First-principles data

Q: What does WC give for Hg$_{2}$Be$_{3}$S$_{4}$Se (#160) (remark: doubtful: it includes the strain energy of another functional's geometry)?
A: The formation energy is -0.56 eV/atom.

Task: estimate the GGA-PBEsol result for spinel MnRh$_{2}$O$_{4}$.
Answer: formation energy -0.95 eV/atom

Task: estimate the GGA-PBEsol result for hexagonal FeGe (#191).
Answer: formation energy -0.20 eV/atom

Q: What does GGA-PBE give for Er$_{3}$Fe$_{13}$C$_{2}$ (#191)?
A: The formation energy is -0.10 eV/atom.